First-principles data

LDA gives LaSc₂O₄I [P4/mmm, #123] (remark: doubtful: the cell isn't fully relaxed) a heat of formation of -3.41 eV per atom.
BEEF-vdW predicts that Ta₂PtPd [Cmmm, #65] has a heat of formation of -0.41 eV per atom.
GGA-PBEsol gives CaGa₂SiN₄ [I-42m, #121] a softest optical mode frequency at q = 0 (negative if unstable) of 191.4 cm^-1, a one-third of the trace of the high-frequency dielectric tensor of 5.815, an average lattice thermal conductivity at 300 K of 21.21 W m⁻¹ K⁻¹, a lattice thermal conductivity perpendicular to the c axis at 300 K of 22.57 W m⁻¹ K⁻¹, a phonon thermal conductivity along the c-axis at 300 K of 18.49 W m⁻¹ K⁻¹ and an isotopically pure lattice thermal conductivity κ_pure at 300 K, averaged over x, y and z of 21.57 W m⁻¹ K⁻¹.
vdW-DF-cx predicts that Zr6CSb [R-3] has a heat of formation of -0.44 eV per atom.
r²SCAN predicts that WPd₃ [I4/mmm, #139] (at 5 GPa) has a softest optical mode frequency at q = 0 (negative if unstable) of 126.7 cm^-1.
LDA gives AgCuIn₂Te₄ [I-42m, #121] (+2% biaxial strain in the (001) plane) a calculated band gap E_g of 0.00 eV.
DD-r2SCANH predicts that InGaY₂N₄ [R3m, #160] (+3.6% uniaxial strain along [11-20]) has a calculated band gap E_g of 1.82 eV.
GGA-PBEsol predicts that Sr₄ZnIn [P4/mmm, #123] (-2.4% uniaxial strain along [001]) has a calculated band gap E_g of 0.00 eV.